Suzuki-type CdNa6Cl8, cadmium-on-sodium antisite defect (Cd_Na) / r2SCAN with HSE06 band edges / number of unpaired electrons (q = +1) 0.00 / number of unpaired electrons (q = 0) 1 / number of unpaired electrons (q = -1) 0.00
Ga2BaB2O7(111) slab (Cmcm, no. 63), top layer a half-occupied layer of O, then GaB, O, O, a half-occupied layer of O and BO / r2SCAN / calculated energy gap at the surface 3.80 eV